optB88-vdW predicts that rhombohedral Hf2N5W3 [R-3m] has a calculated Eg of 0.00 eV.
PBEsol predicts that monoclinic ordered In0.25Ga0.75P [Cm] (+1.2% biaxial strain in the (100) plane) has a calculated Eg of 1.02 eV.